First-principles data

[r²SCAN+rVV10] CaHgCl₂ [R3̄m]: electric field gradient Vzz at Ca = 1.09 ×10²¹ V/m², (Vxx − Vyy)/Vzz at the Ca site = 0.00, magnitude of the Ca quadrupole coupling constant = 1.07 MHz, highest pure quadrupole resonance frequency of calcium = 0.230 MHz, electric field gradient Vzz at Cl = -1.21 ×10²¹ V/m², (Vxx − Vyy)/Vzz at the Cl site = 0.00
[DFT (r2SCAN)] Li4VN3 [Ibca]: volume = 9.4 Å3/atom
[r²SCAN+rVV10] C₁₃H₁₅CdI₂N₅ [P1̄]: formation energy from the elements = -0.08 eV/atom
[DFT (r2SCAN)] CaRh₂Sn [P4/mmm]: electric field gradient Vzz at Ca = 0.85 ×10²¹ V/m², (Vxx − Vyy)/Vzz at the Ca site = 0.00, magnitude of the Ca quadrupole coupling constant = 0.837 MHz, highest pure quadrupole resonance frequency of calcium = 0.179 MHz, electric field gradient Vzz at Rh = -2.85 ×10²¹ V/m², (Vxx − Vyy)/Vzz at the Rh site = 0.07
[DFT (r2SCAN)] TiNb3Ga2C2 [P3m1]: rigidity modulus = 112 GPa, modulus of elasticity in tension = 278 GPa, Poisson's ratio σ = 0.24, D_calc = 7.16 g cm⁻³, bulk modulus (K) = 180 GPa, universal anisotropy factor AU = 0.11
[DFT (r2SCAN)] NbFeGe₂ [P4/nmm]: theoretical electronic band gap = 0.00 eV
[DFT (r2SCAN)] Mg₆AgIn [P6̄m2]: interband contribution to ε2 at 0.5 eV = 102, interband contribution to ε2 at 0.75 eV = 113, interband contribution to ε2 at 1 eV = 74, interband contribution to ε2 at 1.25 eV = 54, interband contribution to ε2 at 1.5 eV = 37, interband contribution to ε2 at 2 eV = 21
[r²SCAN+U+rVV10] KLiFeCl₅ [C2/c]: NN Fe–Cl separation = 2.21 Å, NN Li–Cl separation = 2.28 Å, NN K–Cl separation = 3.02 Å
[r²SCAN+rVV10] Sn₂BiSb [R3̄m]: bare intraband plasma frequency ħω_p = 8.68 eV, minimum Drude plasma frequency over polarization directions = 8.63 eV, lowest plasmon frequency = 5.03 eV, −ε′/ε″ (633 nm) = 2.3, solar absorptance at zero transmittance = 12 %, light transmittance τv of a 10 nm layer = 16 %
[r²SCAN+rVV10] Rb₂LaYS₄ [P2/m]: ΔE_hull = 11 meV per atom, energy of cohesion = 4.99 eV/atom, D_calc = 3.81 g cm⁻³
[hybrid DFT (HSE06)] C₂₂H₃₀O₄S₂Si₂ [P1̄]: theoretical electronic band gap = 3.25 eV
[DFT (r2SCAN)] La₆Ag₃Au [P2₁/m]: mean net atomic charge of La from Bader analysis = 1.08 e, mean net atomic charge of Ag from Bader analysis = -1.48 e, mean net atomic charge of Au from Bader analysis = -2.02 e
[DFT (r2SCAN)] La2RhIr3Sn4 [P-4m2]: interband contribution to ε2 at 3 eV = 10, interband contribution to ε2 at 5 eV = 7.2
[DFT (r2SCAN)] Zn₂Te₂O₇ [P1]: bulk modulus (K) = 62.1 GPa
[r²SCAN+U shifted to the HSE06 gap] Na₂CoSi₄O₁₀ [P1̄]: photon energy at which the direct absorption coefficient reaches 1 μm⁻¹ = 5.72 eV, theoretical absorption threshold measured from the band-gap energy = 1.21 eV, photon energy at which the direct absorption coefficient reaches 10 μm⁻¹ = 6.88 eV, direct-transition absorption coefficient α(589 nm) = 0.00 per μm, ideal solar cell efficiency for a 0.5 μm thick absorber with direct absorption only = 0.0 %
[r²SCAN+rVV10] K₃Tl₃CaBr₈ [R3̄m]: occupied Br 4p band centre relative to the VBM = -1.50 eV